Simulation summary

* Sc3TiAl2O9 (P4/mmm, no. 123): SevenNet-l3i5 (machine-learned potential) lowest optical-branch frequency at the BZ center (negative for an imaginary mode) -276.3 cm-1
* Li2BiPO6 (R3, no. 146): MACE-MPA-0 (machine-learned potential) lowest optical-branch frequency at the BZ center (negative for an imaginary mode) 107.8 cm-1
* AgCuS (Cmcm), -3.6% biaxial strain in the (010) plane: r2SCAN lowest optical-branch frequency at the BZ center (negative for an imaginary mode) 32.17 cm-1
* Pt2InSb (Pmn21, no. 31): PET-OMAD-S (machine-learned potential) lowest optical-branch frequency at the BZ center (negative for an imaginary mode) 63.35 cm-1